Computed values

| Compound | Symmetry | Functional | Debye temperature from elastic wave velocities [K] |
|---|---|---|---|
| Cd2SeS | #115 | Stillinger-Weber (force field) | 288.9 |